Simulation summary

compound & symmetry & case & functional & result \\
\hline
cubic intermetallic PtTlPb & F$\bar{4}$3m & - & r2SCAN meta-GGA & total magnetic moment per atom 0.00 Bohr magnetons per atom \\
orthorhombic GaNO$_{2}$Zn$_{2}$ & Cmc2$_{1}$ & - & r2SCAN meta-GGA & m$_{e}$* 0.20 m₀ \\
orthorhombic intermetallic MgRhSn$_{2}$ & Cmcm & (041) slab & r2SCAN meta-GGA & workfunction 4.06 eV \\
trigonal BaC$_{3}$F & P$\bar{3}$m1 & - & r2SCAN meta-GGA & average surface energy γ$_{avg}$ of the Wulff particle 0.70 J/m^2; area fraction of the dominant facet family in the Wulff shape 62 %; flatness of the equilibrium crystal habit 3.8; elongation of the equilibrium crystal shape 1; sphericity (Wulff construction) 0.71; formation energy of a 5 nm nanoparticle -1.206 eV per atom \\